DFT results

[rMS-RPBEl] tetragonal Fe2PtAu(1 1 0) surface (#123), 7.6 Å film: net magnetic moment = 1.63 μB per atom
[DFT (PBEsol)] tetragonal SrCaCoMoO6 (#82): net magnetic moment = 0.30 μB per atom
[PET-MAD-S 1.6+D3(BJ) (machine-learned potential)] monoclinic Hf4ZrS10 (#12), two-dimensional (2D) nanosheet, 1 layer: cleavage energy = 0.34 J/m²
[HSE06 hybrid DFT] monoclinic Ti2Mo3Si4(0 1 0) surface (#14), 13.2 Å film: work function = 3.96 eV
[HSE06 hybrid DFT] tetragonal InGa4P2As3 (#119), neutral interstitial Li atom, 50-atom cell: calculated widest gap near the Fermi level = 1.425 eV, calculated gap between filled and empty levels = 0.000 eV
[HSE06 hybrid DFT] monoclinic SrTiVO5 (#15), neutral vanadium vacancy defect, 32-atom cell: density of states within about 0.4 eV of the Fermi level = 0.072 states/eV per atom, spin polarisation near the Fermi level = -99.98 %, net spin moment of the cell = 1 μB, largest spin moment on one atom = 0.259 μB
[HSE06 hybrid DFT] monoclinic gallium tantalate (GaTaO4) (#12), (0 0 1) surface, 12.8 Å film: ionization potential = 7.88 eV
[HSE06 hybrid DFT] La4Ti2N4Te3S (Amm2): calculated band gap = 0.82 eV